When CoCu$_3$(010) surface (#12) (6.1 Å thick) is calculated with HISS, the net magnetic moment μ is 0.49 Bohr magnetons per atom.